Calculated properties

Compound; Symmetry; Case; Functional; Median phonon MFP for thermal transport [nm]; Median phonon group velocity (heat-carrying modes) [km/s]; κ-weighted median phonon relaxation time [ps]
P6 Sn2 Sr5; Pbam; calculated at 300 K; r2SCAN+rVV10; 35; 2.4; 13
Ca2 S4 Sn1; Pnma; calculated at 300 K; r2SCAN+rVV10; 64; 2.2; 23
AlSiTe3; P-31m; at 300 K; r2SCAN+rVV10; 55; 2.1; 19
F1 O3 Ti1 Y1; C2/m; calculated at 600 K; r²SCAN; 8.6; 2.8; 2.4
La1 Mo1 N3; R3c; calculated at 600 K; r²SCAN; 8.0; 3.0; 2.6
Ag1 Mn1 Se4 Sn1; Imma; calculated at 300 K; r²SCAN; 48; 2.0; 20
Se2 Sr3 Te1; P3̄m1; calculated at 600 K; r2SCAN+rVV10; 13; 2.0; 6.3
Ba2 O6 Os1 Y1; Fm3̄m; calculated at 600 K; r²SCAN; 6.5; 2.9; 3.3
Ba1 Mn2 O14 Si4 Sr2; C2; calculated at 300 K; r2SCAN+U; 39; 3.2; 10
C1 Cl1 La2 N3; Cmmm; calculated at 300 K; r²SCAN; 15; 2.4; 6.9
O3 Sc1 Y1; Pnma; calculated at 600 K; r²SCAN; 8.5; 3.4; 2.1
H2 O6 P2 Rb1 V1; Cmc2₁; calculated at 300 K; r2SCAN+U; 8.5; 2.7; 4.1
Cu1 Te2 Y1; P3m1; calculated at 300 K; r2SCAN+rVV10; 53; 1.9; 25
YCrTeO6; P-31c; at 600 K; r2SCAN+U; 23; 3.3; 6.2
Bi1 I1 Mg1 O6; P312; calculated at 300 K; r²SCAN; 24; 2.4; 9.6
Cd1 Mg5 S6; C2/m; calculated at 600 K; r²SCAN; 11; 3.5; 3.3
Mg1 O5 Sn2; Cmcm; calculated at 300 K; r²SCAN; 100; 3.3; 26
MgScMoO4; Imma; at 300 K; r2SCAN+U; 210; 3.7; 46
ZrTiO4; P2/c; at 600 K; r²SCAN; 5.0; 3.7; 1.3
LiSrN; P42/mmc; at 300 K; r²SCAN; 35; 2.8; 14
Ba2 O2 Se2 Sn1; I4/mmm; calculated at 300 K; r²SCAN; 34; 2.6; 10
Ca6 N2 Te3; R3̄c; calculated at 300 K; r2SCAN+rVV10; 34; 2.7; 11
La3AgGeS7; P63; at 300 K; r²SCAN; 27; 2.3; 14
Ca3 O6 U1; R3̄; calculated at 600 K; r²SCAN; 23; 2.7; 8.4
CaTeO3; P21; at 300 K; r²SCAN; 25; 2.0; 12
As1 Ba2 Bi1 Sn1; P2₁/m; calculated at 300 K; r2SCAN+rVV10; 7.1; 1.2; 5.1
B2 Ba2 Mg1 O6; R3̄m; calculated at 600 K; r²SCAN; 2.9; 2.4; 1.2
BaRu2O6; P-31m; at 600 K; r²SCAN; 6.4; 2.5; 3.3
Zn2SnO4; P4122; at 300 K; r²SCAN; 170; 3.3; 42
B4 C1; Cm; calculated at 600 K; r²SCAN; 98; 8.7; 10
defect chalcopyrite HgGa₂Te₄; -; calculated at 600 K; r2SCAN+rVV10; 36; 1.6; 20
BiMnWO6; Cc; at 300 K; r2SCAN+U; 13; 1.9; 6.4